Task: estimate the DFT (PBEsol) result for In<sub>5</sub>Al<sub>2</sub>As<sub>4</sub>P<sub>3</sub> (R3m).
Answer: minimum optical phonon frequency ω<sub>min</sub> at the Γ point (imaginary modes negative) 27.90 cm-1

Task: estimate the DFT (PBEsol) result for CrB<sub>3</sub> (R-3m) (fixed ReB<sub>3</sub> cell).
Answer: minimum optical phonon frequency ω<sub>min</sub> at the Γ point (imaginary modes negative) 190.6 cm-1